Compound; System; Method; Remark; Result
amorphous In-Ga mixed oxide with a molar In-to-Ga ratio of 1:5; "Ga atom (bonded to 4 O; 3.53 Å from the defect) at an O vacancy with two H 4.0 and 5.8 Å away (charge +2; as one H on metal and a hydroxyl; the missing O was bonded to 3 Ga; the metals nearest to the vacant site are Ga at 2.1 Å, Ga at 2.2 Å, Ga at 2.6 Å, Ga at 2.8 Å and Ga at 3.0 Å)"; LAK on r2SCAN geometries; "such values missed their lab check; a learned potential made the glass; includes a lasting rearrangement of the glass; the sign means little, as η is near 1"; C_Q(⁷¹Ga) 20.1 MHz
amorphous Ga-Zn oxide (Ga:Zn = 2:1); "Ga atom (bonded to 4 O; 3.70 Å from the defect) at an O vacancy (charge +2; the missing O was bonded to 2 Ga and 2 Zn; nearest metals Ga at 2.1 Å, Ga at 2.3 Å, Zn at 2.4 Å, Zn at 2.7 Å and Ga at 3.6 Å)"; r2SCAN; "such values missed their lab check; a learned potential made the glass"; "C_Q(⁷¹Ga) -14.4 MHz; electric field gradient asymmetry parameter 0.53"
amorphous Ga-Zn mixed oxide with a molar Ga-to-Zn ratio of 5:1; "Ga atom (bonded to 4 O; 3.28 Å from the defect) at interstitial H (charge -1; as H on metal; nearest metals Zn at 1.7 Å, Ga at 1.7 Å, Zn at 2.8 Å, Ga at 3.1 Å and Ga at 3.1 Å)"; r2SCAN; "such values missed their lab check; a learned potential made the glass; usually not the lowest form at this charge"; "C_Q(⁷¹Ga) 7.2 MHz; electric field gradient asymmetry parameter 0.29"
am-Ga2O3; "Ga atom (bonded to 4 O; 3.59 Å from the defect) at interstitial H (charge -1; as H on metal; nearest metals Ga at 1.7 Å, Ga at 1.8 Å, Ga at 2.6 Å, Ga at 2.9 Å and Ga at 3.2 Å)"; LAK on r2SCAN geometries; "such values missed their lab check; a learned potential made the glass; usually not the lowest form at this charge"; C_Q(⁷¹Ga) -20.0 MHz
amorphous oxide with a metal composition of In:Ga:Zn = 1:4:1; "Ga atom (bonded to 5 O; 2.83 Å from the defect) at interstitial H (charge +1; as a hydroxyl; nearest metals Zn at 2.5 Å, Ga at 2.6 Å, In at 2.6 Å, Ga at 2.8 Å and Ga at 2.8 Å)"; HSE06 on r2SCAN geometries; "such values missed their lab check; a learned potential made the glass; includes a lasting rearrangement of the glass"; C_Q(⁷¹Ga) -17.5 MHz
amorphous In-Ga mixed oxide with a molar In-to-Ga ratio of 1:2; "Ga atom (neighbours O at 1.86, 1.87 and 1.89 Å; H at 1.52 Å; nearest metal Ga at 3.03 Å; 1.52 Å from the defect) at an O vacancy holding one H (charge -1; as H on metal; the missing O was bonded to 3 Ga; nearest metals Ga at 2.0 Å, Ga at 2.0 Å, Ga at 2.6 Å, In at 3.2 Å and Ga at 3.3 Å)"; r2SCAN; "such values missed their lab check; a learned potential made the glass; metals trap two of the electrons, and in HSE06 such forms are almost never as stable as charge +1"; "C_Q(⁷¹Ga) -28.0 MHz; electric field gradient asymmetry parameter 0.08"